Crystal	Space group	System	Theory	Result
Al2In2PSb3	Pmm2	lattice parameters set to In2Al2AsSb3 values	DFT-r2SCAN	mean distance to the nearest neighbour 2.652 Å; mean distance from the P site to its 4 nearest neighbours 2.574 Å
chalcopyrite ZnSiN2	-	+2% (110) biaxial strain, out-of-plane dimension fixed	DFT-r2SCAN	mean distance to the nearest neighbour 1.836 Å; shortest distance from Si to its first shell of neighbours 1.762 Å; longest distance from Si to its first shell of neighbours 1.768 Å
scheelite NbLaO4	-	+1.6% (001) biaxial strain, out-of-plane dimension fixed	DFT-r2SCAN	mean distance to the nearest neighbour 1.982 Å; shortest distance from Nb to its first shell of neighbours 1.873 Å; longest distance from Nb to its first shell of neighbours 1.873 Å
ZrHfFe2Mn2Si4	C222	strained +1.8% in shear between [010] and [001]	DFT-r2SCAN	mean distance to the nearest neighbour 2.427 Å; shortest distance from Si to its first shell of neighbours 2.300 Å; longest distance from Si to its first shell of neighbours 2.372 Å
ordered Mo0.375W0.625	I-4m2	lattice parameters set to Nb3W5 values	DFT-r2SCAN	mean distance to the nearest neighbour 2.779 Å; mean distance from the Mo site to its 8 nearest neighbours 2.779 Å
ZnAgRbO2	I4mm	lattice parameters set to RbKZnO2 values	DFT-HSE06	mean distance to the nearest neighbour 2.105 Å; mean distance from the Ag site to its 5 nearest neighbours 2.862 Å
YNa3O3	Pm-3m	lattice parameters set to Na3LaO3 values	DFT-r2SCAN	mean distance to the nearest neighbour 2.429 Å; mean distance from the Y site to its 6 nearest neighbours 2.429 Å
ScLaN2	P3m1	lattice parameters set to YScN2 values	DFT-r2SCAN	mean distance to the nearest neighbour 2.319 Å; mean distance from the La site to its 6 nearest neighbours 2.468 Å
MgCN2	P63/mmc	strained +1.5% in shear between [1-100] and [11-20]	DFT-r2SCAN	mean distance to the nearest neighbour 1.465 Å; shortest distance from C to its first shell of neighbours 1.226 Å; longest distance from C to its first shell of neighbours 1.226 Å
Cu2As	Fm-3m	on the lattice of Rh2As	DFT-r2SCAN	mean distance to the nearest neighbour 2.467 Å; mean distance from the Cu site to its 4 nearest neighbours 2.467 Å
NaSbSe2	R-3m	+1.5% biaxial strain in the (11-20) plane, other dimensions held	DFT-HSE06	mean distance to the nearest neighbour 2.936 Å; shortest distance from Na to its first shell of neighbours 3.075 Å; longest distance from Na to its first shell of neighbours 3.107 Å
Al5RhW4	P4/m	lattice parameters set to Ru4RhAl5 values	DFT-r2SCAN	mean distance to the nearest neighbour 2.504 Å; mean distance from the W site to its 8 nearest neighbours 2.614 Å
GaCaSi	Pmmm	lattice parameters set to SrGaSi values	DFT-r2SCAN	mean distance to the nearest neighbour 2.715 Å; mean distance from the Ca site to its 12 nearest neighbours 3.383 Å
BaSrH3I	C2/m	on the lattice of BaSrH3Br	DFT-r2SCAN	mean distance to the nearest neighbour 2.656 Å; mean distance from the I site to its 14 nearest neighbours 3.539 Å
Nb4InSiC2	P-6m2	on the lattice of Nb4InGaC2	DFT-r2SCAN	mean distance to the nearest neighbour 2.377 Å; mean distance from the Si site to its 12 nearest neighbours 2.934 Å
CaLi2Na2P2	R-3m	lattice parameters set to Na2Li2SrP2 values	DFT-r2SCAN	mean distance to the nearest neighbour 2.770 Å; mean distance from the Ca site to its 14 nearest neighbours 3.186 Å
LaAl4	I4/mmm	on the lattice of SrAl4	DFT-PBEsol	mean distance to the nearest neighbour 2.774 Å; mean distance from the La site to its 16 nearest neighbours 3.468 Å
MgAuZn2	I4/mmm	on the lattice of MgPdZn2	DFT-r2SCAN	mean distance to the nearest neighbour 2.685 Å; mean distance from the Au site to its 12 nearest neighbours 2.757 Å
Pb2GeSiO8	C2/m	lattice parameters set to Sn2GeSiO8 values	DFT-r2SCAN	mean distance to the nearest neighbour 1.832 Å; mean distance from the Pb site to its 6 nearest neighbours 2.091 Å
Pt3TiS3Se5	Pm	lattice parameters set to ZrPt3S3Se5 values	r²SCAN+D3(BJ)	mean distance to the nearest neighbour 2.438 Å; mean distance from the Ti site to its 6 nearest neighbours 2.536 Å
Cu8Mn	I4/mmm	lattice parameters set to MnPt8 values	DFT-r2SCAN	mean distance to the nearest neighbour 2.702 Å; mean distance from the Cu site to its 12 nearest neighbours 2.771 Å
Al3PBi2	P3m1	lattice parameters set to Al3PSb2 values	DFT-r2SCAN	mean distance to the nearest neighbour 2.512 Å; mean distance from the Bi site to its 4 nearest neighbours 2.643 Å
Ag3K3P2	R-3m	lattice parameters set to K3Ag3As2 values	DFT-r2SCAN	mean distance to the nearest neighbour 2.859 Å; mean distance from the P site to its 3 nearest neighbours 2.471 Å
SnZnCu2S4	I-4	-4.5% strain along the [001] axis, no transverse cell relaxation	DFT-r2SCAN	mean distance to the nearest neighbour 2.287 Å; shortest distance from Cu to its first shell of neighbours 2.263 Å; longest distance from Cu to its first shell of neighbours 2.264 Å
InGa3P2As2	Pm	on the lattice of InGa3P2Sb2	DFT-r2SCAN	mean distance to the nearest neighbour 2.521 Å; mean distance from the As site to its 4 nearest neighbours 2.593 Å
GaZn2Ti	P4/mmm	lattice parameters set to VZn2Ga values	DFT-r2SCAN	mean distance to the nearest neighbour 2.655 Å; mean distance from the Ti site to its 12 nearest neighbours 2.686 Å
Zn3Cd3S2Se4	P3m1	+1.6% strain along the [1-100] axis, no transverse cell relaxation	DFT-HSE06	mean distance to the nearest neighbour 2.491 Å; shortest distance from Cd to its first shell of neighbours 2.544 Å; longest distance from Cd to its first shell of neighbours 2.668 Å
GeSi3	P-4m2	+3% shear strain between [100] and [001]	DFT-r2SCAN	mean distance to the nearest neighbour 2.357 Å; shortest distance from Ge to its first shell of neighbours 2.378 Å; longest distance from Ge to its first shell of neighbours 2.411 Å
AuMo	Cmme	lattice parameters set to NbAu values	DFT-PBEsol	mean distance to the nearest neighbour 2.800 Å; mean distance from the Mo site to its 12 nearest neighbours 2.883 Å
Ni3Ti2	C2/m	lattice parameters set to Ti2Pt3 values	DFT-r2SCAN	mean distance to the nearest neighbour 2.573 Å; mean distance from the Ni site to its 12 nearest neighbours 2.788 Å
CoK2F2Br2	C2/m	+2% (001) biaxial strain, out-of-plane dimension fixed	DFT-HSE06	mean distance to the nearest neighbour 2.363 Å; shortest distance from F to its first shell of neighbours 1.929 Å; longest distance from F to its first shell of neighbours 1.929 Å
Mo6B3C	Amm2	-1.5% biaxial strain in the (001) plane, other dimensions held	DFT-r2SCAN	mean distance to the nearest neighbour 2.177 Å; longest distance from C to its first shell of neighbours 2.391 Å